DFT results

crystal  case  method  remark  reaction energy of the ligand's uptake [eV]
LaF3(0001)  reaction La* + F* + Hacac(g) → La(acac)* + HF(g) at a top La atom (originally bonded to 9 F), 1.33 nm² cell  HSE06-D3(BJ)//r²SCAN+rVV10  not checked against measurements  -0.16
fluorinated bixbyite Y2O3(111) with 3.1 F/nm²  reaction Y(CH3)* + F* + Al(CH3)3(g) → Y(CH3)2* + AlF(CH3)2(g) at a top Y atom (originally bonded to 3 O and 3 F), A = 1.94 nm² per surface cell  rev-vdW-DF2//r²SCAN+rVV10  not checked against measurements; a state may be metastable  0.90
fluorinated (-111) surface of monoclinic HfO2 with 18.3 F atoms per nm²  reaction Hf(HCOO)3* + F* + HCOOH(g) → Hf(HCOO)4* + HF(g) at a top Hf atom (originally bonded to already come out onto the surface, 6.3 Å from its site, and has 6 F), for a reconstructed variant of the surface, lateral cell area 1.31 nm²  RPBE//r²SCAN+rVV10  not checked against measurements; the surface has many rebuilt forms, and lower ones may exist; the surface is metastable, as it has a lower form  0.21
clean NiO(100)  reaction NiCl2(NMe3)* + NMe3(g) → NiCl2(NMe3)2* at a top Ni atom (originally bonded to 5 O), A = 1.38 nm² per surface cell  r²SCAN+rVV10  not checked against measurements  -0.37
β-ZrF4 (-111) surface  reaction Zr(HCOO)* + F* + HCOOH(g) → Zr(HCOO)2* + HF(g) at a top Zr atom (originally bonded to 6 F), A = 1.80 nm² per surface cell  rev-vdW-DF2//r²SCAN+rVV10  not checked against measurements  0.13
GaF3(01-12) with a single GaF3 unit added  reaction Ga(CH3)2* + F* + CH4(g) → Ga(CH3)3* + HF(g) at the added Ga atom (originally bonded to 6 F), A = 2.01 nm² per surface cell  HSE06-D3(BJ)//r²SCAN+rVV10  not checked against measurements; a state may be metastable  1.87
InF3(01-12) slab  reaction In* + F* + SiBr4(g) → InBr* + SiFBr3(g) at a top In atom (originally bonded to 6 F), A = 1.17 nm² per surface cell  r²SCAN+rVV10  not checked against measurements  -1.05
amorphous SiO2 with 4.1 F per nm²  reaction Si* + F* + Si(CH3)3(OCH3)(g) → Si(OCH3)* + SiF(CH3)3(g) at a top Si atom (originally bonded to 3 O and 1 F), 1.45 nm² cell  r²SCAN+rVV10  not checked against measurements; one patch of a glass that a learned potential made  -0.22
SnF4(001) slab  reaction Sn(CH3)2* + F* + CH4(g) → Sn(CH3)3* + HF(g) at a top Sn atom (originally bonded to 6 F), A = 1.65 nm² per surface cell  r²SCAN+rVV10  not checked against measurements; a state may be metastable  2.03
fluorinated β-Ga2O3 (010) surface with an F coverage of 11.6 nm⁻²  reaction Ga* + NMe3(g) → Ga(NMe3)* at a top Ga atom (originally bonded to 3 F and 2 O), A = 1.37 nm² per surface cell  RPBE//r²SCAN+rVV10  not checked against measurements; the surface is metastable, as it has a lower form  -0.60
surface-fluorinated wurtzite ZnO(10-10), θ(F) = 11.9 nm⁻²  reaction Zn(OH)* + F* + H2O(g) → Zn(OH)2* + HF(g) at a top Zn atom (originally bonded to 4 F and 1 O), A = 1.34 nm² per surface cell  r²SCAN+rVV10  not checked against measurements; the surface is metastable, as it has a lower form  0.10
HfF4 in amorphous form  reaction Hf(acac)2* + F* + Sn(acac)2(g) → Hf(acac)3* + SnF(acac)(g) at a top Hf atom (originally bonded to 6 F), A = 1.39 nm² per surface cell  ωB97M-V//r²SCAN+rVV10  not checked against measurements; a state may be metastable; crowded by its periodic images; includes a rearrangement of the surface; one site of one small amorphous model  0.10
fluorine-passivated α-Al2O3(0001) with 15.3 fluorine atoms per nm²  reaction AlI2* + F* + HI(g) → AlI3* + HF(g) at a top Al atom (originally bonded to 3 O and 3 F), A = 1.37 nm² per surface cell  ωB97M-V//r²SCAN+rVV10  not checked against measurements  0.92
AlOF in amorphous form  reaction Al* + F* + C2H6(g) → Al(C2H5)* + HF(g) at a top Al atom (originally bonded to 4 F and 2 O), for a reconstructed variant of the surface, lateral cell area 1.39 nm²  RPBE//r²SCAN+rVV10  not checked against measurements; one site of one small amorphous model  2.51
MgCl2(10-14) slab  reaction Mg(CH3)* + Cl* + CH4(g) → Mg(CH3)2* + HCl(g) at a top Mg atom (originally bonded to 5 Cl), A = 1.56 nm² per surface cell  HSE06-D3(BJ)//r²SCAN+rVV10  not checked against measurements  2.86
amorphous HfO2 with 6.7 F per nm²  reaction Hf* + F* + SiI4(g) → HfI* + SiFI3(g) at a top Hf atom (originally bonded to 5 F and 1 O), 1.19 nm² cell  r²SCAN+rVV10  not checked against measurements; one patch of a glass that a learned potential made; the surface is metastable, as it has a lower form  -0.28